Ag2SiSe2S in Cmc21 was studied in HSE06, where its average volume per atom equals 23.7 Å³/atom.